an optimally tuned hybrid (PBE-based, with a spin-orbit correction) gives LiBTeO5 in P21/c a theoretical excess of the least direct gap over the band gap, by the optimally tuned hybrid of 0.00 eV. an optimally tuned hybrid (PBE-based, with a spin-orbit correction) predicts that I-WCu₂S₄ has a theoretical excess of the least direct gap over the band gap, by the optimally tuned hybrid of 0.31 eV. an optimally tuned hybrid (PBE-based, with a spin-orbit correction) gives Sc₂Ba₃O₅F₂ in No. 139 a theoretical excess of the least direct gap over the band gap, by the optimally tuned hybrid of 0.20 eV. an optimally tuned hybrid (PBE-based, with a spin-orbit correction) predicts that CuSr₂LiAs₂ in No. 59 has a theoretical excess of the least direct gap over the band gap, by the optimally tuned hybrid of 0.00 eV. an optimally tuned hybrid (PBE-based, with a spin-orbit correction) predicts that HfTeO₅ in No. 2 has a theoretical excess of the least direct gap over the band gap, by the optimally tuned hybrid of 0.08 eV. an optimally tuned hybrid (PBE-based, with a spin-orbit correction) gives GaCdCuS₃ in No. 8 a theoretical excess of the least direct gap over the band gap, by the optimally tuned hybrid of 0.00 eV. an optimally tuned hybrid (PBE-based, with a spin-orbit correction) predicts that needle-like HfSrSe₃ has a theoretical excess of the least direct gap over the band gap, by the optimally tuned hybrid of 0.00 eV. an optimally tuned hybrid (PBE-based, with a spin-orbit correction) predicts that Zn₂SrAs₂ in No. 164 has a theoretical excess of the least direct gap over the band gap, by the optimally tuned hybrid of 0.00 eV. an optimally tuned hybrid (PBE-based, with a spin-orbit correction) predicts that V₂MgRb₂Cs₄O₈Te in No. 164 has a theoretical excess of the least direct gap over the band gap, by the optimally tuned hybrid of 0.18 eV. an optimally tuned hybrid (PBE-based, with a spin-orbit correction) predicts that SnGe₃O₈ in No. 113 has a theoretical excess of the least direct gap over the band gap, by the optimally tuned hybrid of 0.00 eV. an optimally tuned hybrid (PBE-based, with a spin-orbit correction) predicts that BeTe in No. 216 has a theoretical excess of the least direct gap over the band gap, by the optimally tuned hybrid of 1.80 eV. an optimally tuned hybrid (PBE-based, with a spin-orbit correction) predicts that cubic BaSnO3 in Pm-3m has a theoretical excess of the least direct gap over the band gap, by the optimally tuned hybrid of 0.38 eV. an optimally tuned hybrid (PBE-based, with a spin-orbit correction) predicts that HfSr₆O₈ in No. 225 has a theoretical excess of the least direct gap over the band gap, by the optimally tuned hybrid of 0.00 eV. an optimally tuned hybrid (PBE-based, with a spin-orbit correction) gives TaGaO₄ in No. 109 a theoretical excess of the least direct gap over the band gap, by the optimally tuned hybrid of 0.00 eV. an optimally tuned hybrid (PBE-based, with a spin-orbit correction) gives BeTiAs₂O₈ in No. 82 a theoretical excess of the least direct gap over the band gap, by the optimally tuned hybrid of 0.00 eV. an optimally tuned hybrid (PBE-based, with a spin-orbit correction) gives CuSr₄SbTe₃ in No. 194 a theoretical excess of the least direct gap over the band gap, by the optimally tuned hybrid of 0.87 eV.